DFT results

Q: What does evGW0 from PBE give for RbLiS (rubidium lithium sulfide) (space group P4/nmm, No. 129)?
A: The evGW0 direct band gap is 5.02 eV.

Task: estimate the evGW0 from r2SCAN result for ScOF (space group Pca21).
Answer: evGW0 direct band gap 8.02 eV

Task: estimate the evGW0 from PBE result for K₂HgCl₂F₂ (space group I4/mmm, No. 139).
Answer: evGW0 direct band gap 6.04 eV

Q: What does evGW0 from PBE give for Li₂TiCl₆ (lithium titanium chloride) (space group P-31m, No. 162)?
A: The evGW0 direct band gap is 5.26 eV.

Q: What does evGW0 from r2SCAN give for SrTiO₃ (strontium titanium oxide) (space group R-3c, No. 167)?
A: The evGW0 direct band gap is 4.08 eV.
When SrTiO3 (cubic perovskite, Pm-3m) is measured, the smallest direct gap is 3.75 eV.